| formula | system | theory | remark | E<sub>t</sub> − E<sub>v</sub> (+2/+1), In<sub>0.5</sub>Ga<sub>0.5</sub>As [eV] |
|---|---|---|---|---|
| Ge on Ga's site with added H near the interface of Al2O3 on cation-terminated In0.5Ga0.5As(001) | distance into In<sub>0.5</sub>Ga<sub>0.5</sub>As from interface 1: 3.6 Å (upper cation-terminated (001) face of In<sub>0.5</sub>Ga<sub>0.5</sub>As, Al<sub>2</sub>O<sub>3</sub> overlayer) | HISS | one site in one model; one charge is only metastable; the passivant doesn't stay bonded at the defect; includes a wider rearrangement of the stack; the same calculation in HSE06 missed its lab check | 1.11 |